Computed values

Task: estimate the DFT (r2SCAN) result for Cd15PdO8Te8 [No. 5].
Answer: V/N 23.5 A^3/atom

Task: estimate the DFT (r2SCAN) result for Sc4TaN5 [I4/m].
Answer: V/N 11.1 A^3/atom

Task: estimate the DFT (r2SCAN) result for BaPdIn [Pbcm].
Answer: V/N 27.9 A^3/atom

Q: What does DFT (r2SCAN) give for LaYO2 [R-3m]?
A: The V/N is 21.0 A^3/atom.